First-principles data

Sc2Ni2Zn (Immm), -2.25% biaxial strain in the (010) plane by DFT-r2SCAN => lattice constant a 3.987 Å, cell length b 5.254 Å, cell length c 7.305 Å, density ρ 5.918 g/cm³, mean distance to the closest neighbouring atom 2.475 Å, minimum distance from Zn to its nearest neighbors 2.463 Å
rhombohedral RuCoNi2Si8 (R-3m) by DFT-r2SCAN => lattice constant a 3.808 Å, cell length c 38.01 Å, density ρ 5.241 g/cm³, mean distance to the closest neighbouring atom 2.321 Å, minimum distance from Si to its nearest neighbors 2.274 Å, distance from silicon to the furthest atom in its first coordination sphere 2.913 Å